Computed values

compound & symmetry & case & expt. & method & calculated band gap [eV] \\
\hline
Mg2GeO4 & Imma & [001] axis strained uniaxially by +2% & Mg2GeO4 (spinel, Fd-3m): optical gap = 5.1 eV (film, spectroscopic ellipsometry) & HSE06 hybrid DFT & 4.94 \\
palladium platinum sulfide PdPtS4 & P2/m & - & - & r2SCAN+D3(BJ) & 0.00 \\
LaZnGa & Ima2 & - & - & HSE06 hybrid DFT & 0.00 \\
Ba-Ag-Cu compound Ba2AgCu & R3m & -3% (11-20) biaxial strain, out-of-plane dimension fixed & - & HSE06 hybrid DFT & 0.00 \\
AuBO2 & Cc & - & - & GW (G0W0 from r2SCAN) & 2.73 \\
tantalum ruthenium nitride TaRuN & P4/nmm & - & - & DFT (PBEsol) & 0.00 \\
Mg2HfGeSe6 & R3 & - & - & LAK & 0.45 \\
Li2KInCl6 & R-3 & - & - & DD-r2SCANH & 7.62 \\